Computed values

When the gas-phase reaction SnH3Cl → SnH3 + Cl is calculated with PBE0-D3(BJ), the BDE at 298 K is 384.4 kJ mol⁻¹ and the reaction entropy at 298 K and 1 bar is 129 J/(mol K).

When the gas-phase ion-pair formation e⁻ + GeH2(thf) → GeH(thf)⁺ + H⁻ + e⁻ (thf: tetrahydrofuran) is calculated with ωB97M-V//ωB97X-D3(BJ) (remark: not checked against measurements), the thermochemical threshold E_th(0 K) is 8.00 eV.

When the dissociative attachment process e + TeOBr → O + TeBr⁻ in the gas phase is calculated with r2SCAN-D4//ωB97X-D3(BJ) (remark: not checked against measurements), the thermochemical threshold E_th(0 K) is 1.54 eV.

When diffusion of N toward the bulk at the stepped Ir(211) surface (1.4 × 10¹⁴ N atoms/cm², from the preferred adsorption site to the preferred site up to 2.15 Å below the surface) is calculated with RPBE + harmonic transition-state theory on rescaled rev-vdW-DF2 geometries and vibrations, the log₁₀(k/s⁻¹) at 200 °C is -13.6, the log₁₀(k/s⁻¹) at 300 °C is -9.0 and the log₁₀(k/s⁻¹) at 400 °C is -5.8.

When Y(MeCp)3 adsorbed on hydroxylated α-Al2O3(0001), with 15.3 bridging OH per nm² (non-dissociative adsorption, θ = 0.73 nm⁻²) is calculated with rev-vdW-DF2//r2SCAN+rVV10 (remark: not checked against measurements), the adsorption energy, defined as E(adsorbate/surface) − E(surface) − E(free adsorbate) is -0.79 eV.

When the second transition state in the aqueous cleavage of the Si-O bond of Si(OSiH3)2F-OSiH3 (a cluster model of SiO2) by HF2⁻ with NH4⁺ (3 further explicit waters, etchant at 1 mol/L, its parts already together, associative path; at this point: Si-O breaks and H transfer) is calculated with B3LYP-D4/C-PCM, the Si–O(leaving group) distance is 2.272 Å and the imaginary frequency magnitude is 144 cm^-1.

We ran ωB97M-V/SMD//B3LYP-D4 on the HCl-assisted H2O2 oxidation of the Si-Si bond of the Si model cluster SiH2(SiH3)-SiH3 in aqueous solution (3 more explicit waters, c(etchant) = 1 mol/L, etchant preassembled, oxidation in one step) (remark: this method missed its lab check) and found that its Δ‡G at 25 °C (greatest increase from the reactants or any preceding local minimum) is 143.0 kJ mol⁻¹ and its log10 of the reaction rate per bond in 1/s from the Eyring equation at 25 °C with the preassociated etchant complex at 1 M is -12.3.

We ran HSE on the nitrogen–vacancy centre in diamond (carbon) (most stable configuration on the diffusion path) (remark: the same calculation in r2SCAN missed its lab check) and found that its relaxation volume in charge state 0 is 0.1 Å³.

When Cu on Al's site at the antiphase boundary on (110) in intermetallic IrAl (Pm-3m) (R = 1/2[1-11], after in-plane sliding away from the ideal structure) is calculated with PBEsol on r2SCAN geometries (remark: not checked against measurements; the reference site may not be converged), the E_seg at the site nearest the fault plane, negative for binding is 0.718 eV and the E_seg at the most stable site near the fault, negative for binding is 0.368 eV.

We ran r2SCAN+rVV10 on antipolar orthorhombic (Pbca) HfO2 with Al on 6.25% of the cation sites and compensating vacancies on 1.56% of the O sites, with the dopants filling adjacent cation planes in turn, normal to the polar phase's c axis (no applied stress or strain, modeled with a Hf30Al2O63 cell) and found that its average Bader charge of Al is 2.59 e, its average Bader charge of Hf is 2.73 e and its average Bader charge of O is -1.38 e.

When H-adsorbed a-InGaZnO4 (surface density 3.4 H nm⁻², no preadsorbed species) (simulation cell with a 1.16 nm² cross-section parallel to the surface) is calculated with r2SCAN+rVV10 (remark: a rebuilt layer, which a real surface needn't reach; one patch of a glass that a learned potential made), the number of back bonds broken in the simulation cell is 5.

We ran scalar-relativistic ωB97M-V on an isolated pair of neutral Ca and Cs atoms (lowest electronic state found, relative to the separate atoms) (remark: not checked against measurements) and found that its V(r = 2 Å) is 8.593 eV, its V(r = 2.2 Å) is 5.057 eV, its V(r = 2.4 Å) is 3.164 eV, its V(r = 2.6 Å) is 2.128 eV, its V(r = 2.8 Å) is 1.516 eV and its V(r = 3 Å) is 1.120 eV.

We ran r2SCAN+rVV10 on the reaction La-O + H2O → La-OH + H-O of one molecule with one La-O bond in amorphous La2Si2O7 (at one 2.36 Å bond picked for a low product, with the attacked La bonded to 7 O, and the leaving O to 3 La at angles of 109° and 110° to the bond) (remark: this method missed its lab check on reaction energies; a learned potential made the glass; other bonds change too; the search is unsure in glasses with a metal; the molecule falls apart with no barrier; the attacked bond doesn't fully break) and found that its ΔG_r (T = 25 °C, p_i = 1 bar for every gas) is -1.42 eV, its ΔG_r (T = 400 °C, p_i = 1 bar for every gas) is -0.82 eV and its ΔG_r (T = 900 °C, p_i = 1 bar for every gas) is -0.07 eV.

We ran transition-state theory on CCSD(T)//PBE0-D3(BJ) on the gas-phase reaction Zr(OMe)3(OiPr) → Zr(OH)(OMe)3 + propene (remark: not checked against measurements) and found that its log10 of the first-order rate coefficient at the high-pressure limit, in s⁻¹, at 200 °C is -16.8, its log10 of the first-order rate coefficient at the high-pressure limit, in s⁻¹, at 300 °C is -11.4 and its log10 of the first-order rate coefficient at the high-pressure limit, in s⁻¹, at 400 °C is -7.7.

We ran RPBE//rev-vdW-DF2 on CHCCHCHC on Ni(111) (remark: the same calculation in rev-vdW-DF2 missed its lab check) and found that its formation energy relative to CH4(g) and H2(g) is 7.14 eV.

We ran rev-vdW-DF2 on Rh(110) with one Rh atom 4.0 Å below the surface replaced by B (off-site relaxation of B) (remark: this method missed its lab check on pure metals) and found that its ΔE for host + BH3(g) → host with B in place of one Rh + 3/2 H2(g) + Rh(s) is -0.08 eV and its E_segr from a like site at 5.2 Å depth to this site (negative if exothermic) is 0.00 eV.

We ran r2SCAN with spin–orbit coupling on AuCd-type MoIr (relaxed using the r2SCAN functional, b the shortest axis and c the longest) and found that its ⟨v_F⟩ is 6.24 ×10⁵ m/s.

When one Bi atom on a free-standing graphene monolayer with a divacancy and 4 substitutional N at its rim (adsorption configuration, supercell of 70 atoms excluding the adatom) is calculated with r2SCAN+rVV10, the work function of the atom-bearing side is 3.33 eV.

When a Ga atom (bonded to 4 O; 2.90 Å from the defect) at interstitial H (charge +1; as a hydroxyl; nearest metals Ga at 2.4 Å, Ga at 2.4 Å, Ga at 2.9 Å, Ga at 3.1 Å and Ga at 3.7 Å) in amorphous gallium zinc oxide with an atomic Ga:Zn ratio of 1:1 is calculated with LAK on r2SCAN geometries (remark: such values missed their lab check; a learned potential made the glass), the ⁷¹Ga NMR quadrupolar coupling parameter C_Q is -17.1 MHz.

We ran optB88-vdW//rev-vdW-DF2 on the reaction Al(CH3)Cl2* → Al(CH3)Cl* + Cl* on Ru(0001) (remark: the same calculation in rev-vdW-DF2 missed its lab check; the path may not begin at the reactant's pose; no saddle, as the path falls straight to the products) and found that its barrier along the proposed path, relative to the gas-phase reactant is -2.25 eV.

When the gas-phase dissociation HfMeF → HfF + CH3 is calculated with r2SCAN-D4//ωB97X-D3(BJ) (remark: not checked against measurements; the spin-orbit correction may lower a closed shell slightly too much), the bond dissociation energy at 0 K is 2.94 eV.

When AlMe2Cl adsorbed on Co(0001), with a full layer of H in fcc hollows (coverage 1.19 per nm², intact) is calculated with vdW-DF2 (remark: not checked against measurements; counts from the monomer, though the vapour can be largely dimers), the adsorption energy, defined as E(adsorbate/surface) − E(surface) − E(free adsorbate) is -0.46 eV.

When [Ge(OH)3]⁻(aq) (trigonal-pyramidal shape, multiplicity 1) is calculated with ωB97M-V/SMD//B3LYP-D4 with no outer waters, the Ge partial atomic charge (IAO) is 0.75 e, the mean IAO partial charge on the OH ligands is -0.58 e and the most positive H atomic charge (IAO) is 0.376 e.

We ran LC-ωPBE-D3(BJ)/SMD//B3LYP-D4 on the aqueous cleavage of the Si-O bond of Si(OH)3-OH by HF2⁻ with NH4⁺ (1 M pre-complexed etchant, +3 explicit H2O, associative route) (remark: this method missed its lab check) and found that its free energy of the pre-reaction complex with respect to the isolated reactants at 25 °C is 15.4 kJ mol⁻¹, its Gibbs energy of activation for TS1 measured from the separated reactants (Si-F formation and H transfer, 25 °C) is 50.5 kJ mol⁻¹, its free energy of intermediate 1 (adduct) at 25 °C with respect to the separated reactants is 37.7 kJ mol⁻¹, its Gibbs free energy of the second intermediate (adduct) relative to the separated reactants at 25 °C is 31.5 kJ mol⁻¹, its ΔG(separated reactants → Si-O cleavage TS3) at 25 °C is 35.7 kJ mol⁻¹ and its free energy of the product complex with respect to the isolated reactants at 25 °C is 5.2 kJ mol⁻¹.